{"formula": "Ti substituting for Hf in free-standing monolayer 1T-HfSe2", "xc": "r²SCAN+rVV10", "remark": "a lower bound, as the guest's own compounds aren't counted; not checked against measurements", "formation energy when neutral (Hf-rich, with Ti from hcp Ti) [eV]": 0.86, "formation energy when neutral (Se-rich, with Ti from hcp Ti) [eV]": -3.54}
{"formula": "bare Ru(0001) surface relative to amorphous HfO2 with 6.7 OH nm⁻²", "case": "initial uptake of tetrakis(dimethylamido)hafnium after the inhibitor iodoethane (100 Pa; a full layer wherever it stays), precursor at 10 Pa", "xc": "transition-state theory on rev-vdW-DF2//r²SCAN+rVV10 (no better than guessing on published processes)", "remark": "this method missed its lab check on sticking probabilities; first steps on ideal surfaces, not a film's selectivity; one patch of a glass that a learned potential made; this approach missed its lab check on selectivity; uptake on HfO2 may be too high; uptake on Ru(0001) may be too high", "log10 of the uptake rate on Ru(0001) over that on HfO2 (150 °C)": -9.5, "log10 of the uptake rate on Ru(0001) over that on HfO2 (250 °C)": -9.7, "log10 of the uptake rate on Ru(0001) over that on HfO2 (350 °C)": -9.7}